At the HSE06 hybrid DFT level, RbAg2Cl3 (Cmcm, No. 63) shows a theoretical band gap of 3.5 eV.